Within vdW-DF-cx, a neutral Pd$_{Au}$ center in Pd$_{4}$Au (space group Immm) (35-atom host supercell, Pd-rich regime) (remark: doubtful: it includes the strain energy of another functional's geometry) is found to have a formation energy E$_{f}$ of 0.1 eV.